First-principles data

| compound | symmetry | method | volume [Å3/atom] |
|---|---|---|---|
| Nb2Ir6AlSi3 | I4mm | r2SCAN | 14.0 |